Simulation summary

r2SCAN+rVV10 gives the (001) facet of orthorhombic Ba2PbF6 (Immm) (12.8-Å-thick slab) an electron affinity χ of 0.32 eV.